Calculated properties

1. bare Si(100) p(2x2) slab with tilted dimers, one impact of a neutral 25 eV Br atom, at normal incidence, aiming point 0.1 Å from the highest Si atom, line of incidence 0.10 Å from surface Si and 1.82 Å from Si at a depth of 1.4 Å, substrate at 0 K, depths relative to the highest substrate atom, positive into the substrate: r2SCAN molecular dynamics (remark: one trajectory, not a mean) kinetic energy of the target slab 66.2 fs into the simulation 13.29 eV, kinetic energy of the target slab 102.8 fs into the simulation 9.51 eV, kinetic energy of the target slab 210.7 fs into the simulation 9.46 eV, kinetic energy of the target slab 314 fs into the simulation 7.42 eV, kinetic energy of the target slab 395 fs into the simulation 6.59 eV
2. O/W(110) with 14.2 O per nm² added to the bare surface, one impact of a neutral 15 eV Ar atom, incident along the normal, aimed at a point 0.1 Å from the middle of the widest gap between the top atoms, on a line that passes 1.47 Å from O 1.2 Å above the top and 1.59 Å from O 1.2 Å above the top, slab at 0 K, depths below the host's highest atom, negative above it: r2SCAN molecular dynamics (remark: one trajectory, not a mean) kinetic energy of the target slab 1.3 fs into the simulation 0.00 eV, kinetic energy of the target slab 8.9 fs into the simulation 0.00 eV, kinetic energy of the target slab 16.6 fs into the simulation 0.04 eV, kinetic energy of the target slab 26.3 fs into the simulation 1.12 eV, kinetic energy of the target slab 45.3 fs into the simulation 3.57 eV, kinetic energy of the target slab 47.5 fs into the simulation 3.70 eV
3. α-quartz SiO2(0001) bearing 9.7 nm⁻² geminal silanols, OH-to-Cl exchanged at 6.3 nm⁻², one impact of a neutral 50 eV Ar atom, incidence along the normal, b = 1.97 Å to Cl at height 2.7 Å above the top and b = 1.32 Å to H at height 1.7 Å above the top, aimed 0.1 Å from the highest Si atom, slab at 0 K, depths referenced to the host's highest atom, positive below, negative above: r2SCAN molecular dynamics (remark: the total energy wasn't well conserved; one trajectory, not a mean) kinetic energy of the target slab 0.8 fs into the simulation 0.00 eV, kinetic energy of the target slab 5 fs into the simulation 0.00 eV, kinetic energy of the target slab 9.2 fs into the simulation 0.00 eV, kinetic energy of the target slab 13.4 fs into the simulation 0.06 eV, kinetic energy of the target slab 17.7 fs into the simulation 0.44 eV, kinetic energy of the target slab 22.1 fs into the simulation 1.51 eV
4. bare monoclinic HfO2(-111), one impact of a neutral 5 eV H atom, incident along the normal, on a line that passes 0.80 Å from O 1.2 Å below the top and 1.59 Å from Hf 1.2 Å below the top, slab at 0 K, depths below the host's highest atom, negative above it: r2SCAN molecular dynamics (remark: the total energy wasn't well conserved; one trajectory, not a mean) kinetic energy of the target slab 235.2 fs into the simulation 1.62 eV